DFT results

Task: estimate the GW (G0W0@PBE) result for trigonal SiSn in P3m1, no. 156 (remark: doubtful: the step to a band edge, which was taken from another method's bands, may not hold here).
Answer: calculated electronic band gap 0.7 eV

Task: estimate the r²SCAN+rVV10 result for hexagonal CrPI in P-6m2, no. 187 (on the lattice of MoPI).
Answer: DOS near EF (about ±0.2 eV) 0.610 states/eV per atom, spin polarisation in the vicinity of the Fermi level 99.97 % and largest local spin magnetic moment μ_spin 3.731 μ_B